Calculated properties

According to GGA-PBEsol, Zn<sub>3</sub>Sn<sub>2</sub>Te<sub>5</sub> in No. 12 has a density of 6.893 g/cm³, a mean distance to the nearest neighbour of 2.854 Å, a lattice constant a of 13.10 Å, a lattice constant b of 5.976 Å, a lattice constant c of 9.272 Å and a β of the conventional cell of 134.7 °.